First-principles data

| crystal | space group | case | method | remark | result |
|---|---|---|---|---|---|
| SiClN(CH$_3$)$_2$ on Si/Ti-terminated Ti$_5$Si$_3$(0001) | - | - | optB88-vdW//rev-vdW-DF2 | the same calculation in rev-vdW-DF2 missed its lab check; the program warned about an electronic state; some starts fell apart, so it may be short-lived | E$_{form}$ relative to CH$_4$, NH$_3$, SiH$_4$, HCl and H$_2$ gases -1.89 eV |
| gaseous [Sc(iPr)3]2 | - | - | PBE0-D3(BJ) | - | electric dipole moment 0.36 D; HOMO energy level -5.66 eV; calculated H-L gap 5.06 eV; ZPE 1446.0 kJ/mol; absolute entropy at 298 K (standard state) 847 J/(mol K); harmonic wavenumber of the most intense infrared absorption 2981 1/cm |
| ZnO (space group P63mc) doped with 1.2×10²¹ cm⁻³ Zr (2.78% of the Zn sublattice) | - | neutral dopants arranged periodically, fixed undoped r2SCAN cell, without spin-orbit interaction | r2SCAN | not checked against measurements | change in VBM energy due to doping, with the host atom cores as reference -0.002 eV; spectral weight P$_{Km}$(k) of the valence band edge state 83 %; Zr character of the VBM 0.1 %; shift of the conduction band minimum on doping, referenced to the host atomic cores -0.041 eV; remaining spectral weight at the bottom of the conduction band 97 %; Zr contribution to the conduction band minimum 1.1 % |
| gaseous Fe(CO)3(PH3) | - | name: tricarbonyl(phosphine)iron | ωB97M-V//ωB97X-D3(BJ) | a ground state's spin is unsure | iron 3d content of the orbital vacated by vertical electron removal 62 %; carbon 2p content of the orbital vacated by vertical electron removal 18 %; oxygen 2p content of the orbital vacated by vertical electron removal 14 %; root-mean-square radius of the orbital emptied on vertical ionisation 1.6 Å |
| InGaZnO$_4$ in the amorphous state | - | O atom (bonded to 2 Ga and 1 Zn; 3.29 Å from the defect) at an O vacancy (charge 0; the missing O was bonded to 2 Ga and 1 Zn; nearest metals Ga at 2.3 Å, Zn at 2.7 Å, Ga at 3.1 Å, Ga at 3.2 Å and Zn at 3.5 Å) | LAK on r2SCAN geometries | such values missed their lab check; a learned potential made the glass; includes a lasting rearrangement of the glass | ¹⁷O quadrupolar coupling constant C_Q 5.43 MHz |
| gas-phase ligand exchange Pt(acac)2 + Si2H6 → PtH(acac) + CH3C(O)CHC(CH3)OSiH2SiH3 | - | acac: acetylacetonate | r2SCAN-D4//ωB97X-D3(BJ) | not checked against measurements | enthalpy of the singlet transition state for step 2 of 2 relative to the separated reactants at 298 K 32.4 kJ/mol |
| slab of Si(100)-(2×1) with each dimer atom capped by one Cl and 3.4 caps per nm² subsequently exchanged for F | - | recoil ejection of SiF from the surface, single 8.091 eV recoil event, entire SiF fragment knocked perpendicularly away from the surface, initially held by 3 Si–Si bonds with its Si atom 1.93 Å lower than the highest atom, lateral cell area 1.18 nm², 0 K | r2SCAN molecular dynamics | - | magnetic moment summed over the atomic spheres of the SiF at 9.19 fs 0.00 μB; magnetic moment summed over the atomic spheres of the SiF at 19.33 fs 0.00 μB; magnetic moment summed over the atomic spheres of the SiF at 31.72 fs 0.16 μB; magnetic moment summed over the atomic spheres of the SiF at 47.55 fs 0.09 μB; magnetic moment summed over the atomic spheres of the SiF at 66.97 fs 0.08 μB; magnetic moment summed over the atomic spheres of the SiF at 85.9 fs 0.00 μB |
| (100) Mo$_5$Si$_3$ surface | I4/mcm | outer planes as cut: Mo2Si2/Mo2/Si2/Mo2 at depths of 0.0/0.7/1.6/2.2 Å, axes: 9.7 × 9.7 × 4.9 Å | r2SCAN+rVV10//rev-vdW-DF2 | not checked against measurements | surface energy γ (at mid-range chemical potentials) 3.47 J m-2 |
| gaseous Mo(NtBu)Cl | - | name: (tert-butylimido)chloromolybdenum | ωB97X-D3(BJ) | - | q$_{Hirshfeld}$(Mo) 0.48 e; Hirshfeld charge on the NtBu ligand -0.17 e; q$_{Hirshfeld}$(Cl) -0.31 e; Mo Hirshfeld spin population 3.04; integrated Hirshfeld spin density on the tert-butylimido ligand -0.10; Cl Hirshfeld spin population 0.06 |
| pristine iridium (111) substrate | - | Ge atom (in GeH; bonded to H, and to 3 Ir of the surface) of reacted GeH4 (split into GeH (on Ir) and 3 × H (on Ir)), adsorbed at an areal density of 0.98/nm² | r2SCAN ΔSCF on r2SCAN+rVV10 geometries | its lab check passed, but had no case like this; a 3p hole stands in for the 3d one; other products may be lower | Ge 3d5/2 binding energy (referenced to the Fermi level, calibrated to one measured line) 29.31 eV |
| short-circuited Pt(111)/wurtzite Al$_{0.67}$Sc$_{0.33}$N(0001)/Pt(111) capacitor | - | 8 cation planes thick, ordered alloy with zigzag chains of the rarer cation, fcc Pt strained to fit the film, abrupt single-domain model, with Al in place of all the outermost cations at its top interface | RPBE on r2SCAN+rVV10 geometries | not checked against measurements | average electron barrier of the two contacts, poled up minus poled down -0.23 eV; areal energy difference ΔE/A (polarised up minus polarised down) 0.11 J m-2 |
| CO* → C* + O* on Co/Si-terminated CoSi(100) | - | - | RPBE//rev-vdW-DF2 | not checked against measurements; the surface itself rearranges | reaction energy with each species adsorbed separately 2.04 eV |
| zinc-blende SiC | - | Gd substituting for Si (GdSi), q = -1 | r2SCAN | - | radial distance R of the 4 nearest C atoms from Gd 2.22 Å; stretching force constant between gadolinium and each of its 4 nearest carbon atoms 12.8 eV/Å² |
| amorphous In-Ga mixed oxide with a molar In-to-Ga ratio of 1:1 | - | O atom (bonded to 2 In and 1 Ga; to 1 In and 2 Ga without the defect; 3.83 Å from the defect) at an O vacancy (charge 0; the missing O was bonded to 1 In and 2 Ga; nearest metals Ga at 1.7 Å, Ga at 1.7 Å, In at 2.5 Å, In at 2.9 Å and Ga at 3.2 Å) | r2SCAN | such values missed their lab check; a learned potential made the glass | ¹⁷O quadrupolar coupling constant C_Q 4.44 MHz; EFG asymmetry parameter η 0.63 |
| aqueous conversion of [Hf(C$_3$H$_2$O$_4$)(OH)$_2$(H$_2$O)$_3$] and C$_3$H$_4$O$_4$ into [Hf(C$_3$H$_2$O$_4$)$_2$(H$_2$O)$_3$] with elimination of 2 H$_2$O | - | ligand, in any protonation state: malonate | PBE0-D3(BJ)/SMD//B3LYP-D4 with no outer waters | not checked against measurements, and ωB97M-V/SMD's mean absolute error on binding constants is 8.1 log units | logarithm of the equilibrium constant (log_10 K) at 25 °C 7.6 |
| a-Ta$_2$O$_5$ with a surface OH coverage of 4.7 per nm² | - | reaction O-[C4H12NSi]* + HfCl4 → O-HfCl3* + [C4H12NSi]Cl at a full inhibitor layer of bis(dimethylamino)dimethylsilane (bound by SiMe2(NMe2)2 + H* → SiC4H12N* + C2H7N; 3.1 per nm²), A = 1.27 nm², P = 10 Pa | transition-state theory on HSE06-D3(BJ)//r2SCAN+rVV10 | not checked against measurements; one patch of a glass that a learned potential made; the slab has a lower form; with estimated vibrations | log10(k/s⁻¹) from the adsorbed state at 250 °C -5.0 |
| reaction Sc(Me-amd)3(g) + 3/2 [AlI3]2(g) + 3 H2(g) → Al3Sc(s) + 3 CH3CHNCH3(g) + 3 HCN(g) + 9 HI(g) | - | Me-amd: N,N'-dimethylacetamidinate | rev-vdW-DF2 | this method missed its lab check, putting depositions too far uphill | ΔE$_{rxn}$ (electronic) 17.78 eV; Δ$_r$G at 200 °C, p$_i$ = 1 bar for every gas 10.03 eV; Δ$_r$G at 300 °C, p$_i$ = 1 bar for every gas 8.63 eV; Δ$_r$G at 400 °C, p$_i$ = 1 bar for every gas 7.25 eV |
| oxygen vacancy in amorphous indium–gallium–zinc oxide (In:Ga:Zn atomic ratio 2:3:1) | - | model 6 (174 atoms/cell), Fermi level at E$_C$, reservoir ½O$_2$ | HISS | a learned potential made the glass; not checked against measurements | E$_{form}$ (q = +2, most stable site) 3.20 eV; E$_{form}$ (q = 0, most stable site) 2.91 eV |
| aqueous half-reaction [Co(NH3)5(H2O)]³⁺ + e⁻ ⇌ [Co(NH3)5(H2O)]²⁺ | - | - | PBE0-D3(BJ)/SMD//B3LYP-D4 with no outer waters and a literature proton hydration energy | the same calculation in ωB97M-V/SMD missed its lab check; the method's mean absolute error on like measurements is 0.38 V | standard electrode potential relative to the standard hydrogen electrode (SHE) 0.90 V |
| Si–Ge bond oxidation by peracetic acid in water (SiH(GeH$_3$)F–GeH$_3$ cluster model of SiGe) | - | reactants plus 3 explicit H2O, etchant conc. 1 M, multistep oxidative route | LC-ωPBE-D3(BJ)/SMD//B3LYP-D4 | this method missed its lab check; the change with temperature is unreliable; ωB97M-V's barriers for Ge and SiGe are far above those from measured etch rates | log10 of the pseudo-first-order Eyring rate constant per bond in s⁻¹ at 80 °C and 1 mol/L etchant -2.7 |
| amorphous In-Ga-Zn oxide (In:Ga:Zn = 1:4:1) | - | O atom (bonded to 2 In and 1 Ga; 3.64 Å from the defect) at interstitial H (charge -1; as H on metal; nearest metals Ga at 1.5 Å, Zn at 1.7 Å, Ga at 2.9 Å, Ga at 3.3 Å and Ga at 3.4 Å) | r2SCAN | not checked against measurements; a learned potential made the glass; usually not the lowest form at this charge; without the cell's charged background, about 0.2 eV higher per unit of positive charge; with the core hole its sign may differ | initial-state chemical shift of the O 1s binding energy from its mean in the defect-free film -0.61 eV; initial-state contribution to the O 1s binding energy shift, referenced to the same atom with no defect present 0.05 eV |
| gas-phase electron-impact dissociative ionization e + PtF$_2$ → PtF⁺ + F + 2e | - | - | CCSD(T)//ωB97X-D3(BJ) | not checked against measurements; a ground state's spin is unsure | thermochemical threshold E$_{th}$(0 K) 14.49 eV |
| the reaction TaH3(Cp)* → TaH3* + (Cp)* on N-terminated ε-TaN(10-11) | - | - | harmonic transition-state theory on RPBE//rev-vdW-DF2 | a much lower path may exist; DFT didn't follow the whole path | log10 of the forward rate constant in s⁻¹ at 200 °C -8.4; log10 of the forward rate constant in s⁻¹ at 300 °C -4.6; log10 of the forward rate constant in s⁻¹ at 400 °C -1.9; log10 of the backward rate constant in site⁻¹ s⁻¹ at 300 °C and unit coverages 6.4 |
| gas-phase reaction Si(NMe2)3(dmp) → Si(NMe2)3 + dmp | - | dmp: 3-dimethylaminopropyl | a collision-limit estimate on PBE0-D3(BJ) | not checked against measurements | log₁₀ of the upper-bound high-pressure-limit rate coefficient in s⁻¹ at 200 °C -17.4; log₁₀ of the upper-bound high-pressure-limit rate coefficient in s⁻¹ at 300 °C -10.5; log₁₀ of the upper-bound high-pressure-limit rate coefficient in s⁻¹ at 400 °C -5.6 |
| β-Si$_3$N$_4$ | P6$_3$/m | complex formed by a missing N atom and B substituting for Si (VN–BSi), charge -1, spin 1/2, on the N site with 3 Si at a mean 1.73 Å, about Cs symmetry, nucleus: N with 3 Si at 1.70 to 1.83 Å, 1.83 Å from the atom with the most spin | HSE06 | this charge is never the stable one | isotropic hyperfine parameter A$_{iso}$ of ¹⁴N 57.7 MHz; axial part b of the ¹⁴N hyperfine interaction (A∥ = a$_{iso}$ + 2b) 3.25 MHz; ¹⁴N nuclear quadrupole coupling constant -2.32 MHz; EFG asymmetry parameter η 0.05; atomic spin population (Voronoi partitioning) 0.088 electrons; s contribution to the site's PAW-sphere spin magnetisation 0.018 electrons |
| amorphous In-Ga oxide (In:Ga = 1:5) | - | Ga atom (neighbours O at 1.86, 1.89, 1.98 and 2.03 Å; H at 1.69 Å; nearest metal Ga at 2.96 Å; 1.69 Å from the defect) at an O vacancy holding one H (charge +1; as H on metal; the missing O was bonded to 1 In and 3 Ga; nearest metals Ga at 2.0 Å, In at 2.3 Å, Ga at 2.4 Å, Ga at 2.9 Å and In at 3.6 Å) | HSE06 ΔSCF on r2SCAN geometries | not checked against measurements; a learned potential made the glass; without the cell's charged background, about 0.2 eV higher per unit of positive charge | Ga 2p core-level binding energy shift relative to the Ga average in the defect-free film -0.09 eV |
| bixbyite In$_2$O$_3$ | - | complex formed by H at an interstitial site and Si substituting for In (H$_{\mathrm{i}}$–Si$_{\mathrm{In}}$), minimum-energy configuration at every charge state | HSE06 | not checked against measurements | charge-state +2 relaxation volume, Fermi level pinned to the valence band edge -4.3 Å3; relaxation volume at charge +2, Fermi level at the bottom of the conduction band 7.5 Å3; (dE_f/dε_∥)_min over orientations, (001) biaxial strain, tension positive, q = +2, E$_F$ = E$_{VBM}$ -5 meV/%; biaxial strain coefficient of the defect formation energy ((001) plane, tensile positive), highest value over all orientations, charge state +2, Fermi energy at the valence-band edge 77 meV/%; minimum ∂E$_{form}$/∂ε over orientations, uniaxial tension along [110] with lateral relaxation, charge state +2, Fermi level at E$_v$ -31 meV/%; formation energy change per unit tensile strain under [110] uniaxial stress, highest value over orientations, q = +2, E$_F$ at the valence band maximum 46 meV/% |
| B2 YCd | - | - | r2SCAN + Boltzmann transport with electron-phonon scattering | this method missed its lab check on Hall coefficients for a constant mean free path | low-field ordinary Hall constant at 295 K (positive if hole-like) 0.541 ×10⁻¹⁰ m³/C; phonon-limited Hall mobility μ$_H$ at 295 K 1.9 cm2/V·s |
| clean TiSi$_2$(001) with the C54 structure | - | bis(cyclopentadienyl)ruthenium adsorbed, 1.57 nm² surface unit cell | optB88-vdW//r2SCAN+rVV10 | not checked against measurements; includes a rearrangement of the surface; the adsorbed molecule has a nearly broken bond; the slab has a lower form | molecular adsorption energy, E(surface + molecule) − E(surface) − E(molecule) -2.21 eV |
| bare monoclinic ZrO2(-111) | - | reaction Zr* + 2 BF3(g) → [2 B in Zr's place, with 2 F adsorbed]* + ZrF4(g) at a top Zr atom (originally bonded to 6 O), 1.33 nm² cell | rev-vdW-DF2//r2SCAN+rVV10 | not checked against measurements | reaction energy of the conversion -2.03 eV |
| the gas-phase dissociative ionization e⁻ + MoCl2(NMe2) → MoCl2⁺ + NMe2 + 2 e⁻ | - | - | r2SCAN-D4//ωB97X-D3(BJ) | not checked against measurements | thermochemical threshold E$_{th}$(0 K) 11.81 eV |
| extra Ru atom in H-free amorphous silicon oxycarbide with 9% C | - | energetically preferred site of each cell, arithmetic mean over cells | PBEsol on r2SCAN geometries | not checked against measurements; the glass is a bond-switching model; this method may prefer other sites | trap level E$_t$ − E$_v$ (2+/+) 0.83 eV; trap level E$_t$ − E$_v$ (+/0) 0.94 eV |